Task: estimate the PBEsol result for monoclinic CsVAs$_2$O$_7$ (space group C2, #5) (+3% equibiaxial strain in (010)).
Answer: magnetization M 0.18 μ_B/atom

Q: What does HSE06 give for tetragonal FeNiCu$_2$ (space group I$\bar{4}$m2, #119)?
A: The magnetization M is 1.02 μ_B/atom.

Q: What does PBEsol give for rhombohedral MgFeCl$_6$ (space group R$\bar{3}$, #148) (antiferromagnetic order between adjacent (10$\bar{1}$1) planes)?
A: The magnetization M is 0.00 μ_B/atom.

Q: What does PBEsol give for rhombohedral BiTiF$_6$ (space group R$\bar{3}$, #148) (+1.5% uniaxial deformation along [0001])?
A: The magnetization M is 0.12 μ_B/atom.